DFT results

Formula	Space group	Theory	Re(ε) at 633 nm	ε2 at 633 nm
Au7 Ca3 Ga4	C2/m	r2SCAN	-10	17
Cr4 Ga1 W1	F4̄3m	r2SCAN	-2.7	32
Ca4InGa2	R-3m	r2SCAN	-6.7	17
Ga6 Hf1 Zr1	P4/mmm	r2SCAN	-7.9	16
In2 Rh3 Sn1	P3̄m1	r2SCAN	2.9	15
Ta11 W1	Cmmm	r2SCAN	-2.7	8.2
full-Heusler Co₂VSi	-	r2SCAN	21	8.6
Cu2 Ge1 Mg1	Cmcm	r2SCAN	-8.1	21
Ag3 Al2 Au3	P6̄2m	r2SCAN	-12	22
Al1 Ga3 La2 Rh4	P4̄m2	r2SCAN	0.65	18
Sr2In3Sn2	C2/m	r2SCAN	2.2	24
Os2 Si2 Y1	I4/mmm	r2SCAN	0.58	8.6
Ga1 Sn1 Zr2	P2₁/m	r2SCAN	4.7	17
In4 Pd1 Pt1 Y2	Amm2	r2SCAN	-2.4	21
Ga1 Ni2 Ti2	P4/mbm	r2SCAN	1.5	32
Cu4 La1 Pd8	I4/mmm	r2SCAN	-3.1	21